DFT results

formula; system; theory; remark; result
amorphous In-Ga-Zn oxide (In:Ga:Zn = 3:2:1); "Ga atom (with a share of the trapped electrons; neighbours O at 1.83, 1.88 and 1.95 Å; nearest metal In at 2.63 Å; 2.48 Å from the defect) at an O vacancy (charge 0; the missing O was bonded to 1 In, 1 Ga and 1 Zn; nearest metals Zn at 2.1 Å, In at 2.3 Å, Ga at 2.5 Å, Ga at 2.6 Å and Zn at 3.2 Å)"; HSE06 on r2SCAN geometries; "such values missed their lab check; a learned potential made the glass; the sign means little, as η is near 1"; "⁷¹Ga quadrupole coupling constant (C_Q) 14.5 MHz; asymmetry parameter of the nuclear quadrupole interaction 0.83"
Si–H bond cleavage by water, assisted by aqueous H3PO4, in Si(SiH3)(OH)2-H (a cluster model of Si); 3 further explicit waters, etchant at 1 mol/L, associative path; PBE0-D3(BJ)/SMD//B3LYP-D4; this method missed its lab check; "free energy of activation ΔG_act (25 °C, max. rise from reactants or any prior minimum) 78.5 kJ/mol; common logarithm of the transition-state theory (TST) rate per bond per second in 1 molar etchant at 25 °C -1.0"
MoBr4 adsorbed on the Si-terminated (110) face of Mo3Si after preadsorption of 7.4 CH3 species per nm²; 1.35 nm² cell; RPBE//rev-vdW-DF2; "the same calculation in rev-vdW-DF2 missed its lab check on clean surfaces; the layer has a lower arrangement that the search missed"; adsorption energy E_ads (negative = bound) 0.21 eV
second transition state in the aqueous cleavage of the Si-H bond of Si(OSiH3)(SiH3)2-H (a cluster model of silicon's native oxide) by F⁻ with NH4⁺; "3 further explicit waters, etchant at 1 mol/L, its parts already together, associative path; at this point: Si-H breaks and H transfer"; B3LYP-D4/C-PCM; -; "internuclear distance of the scissile Si–H bond to the leaving group 1.966 Å; modulus of the imaginary frequency ωi 552 1/cm"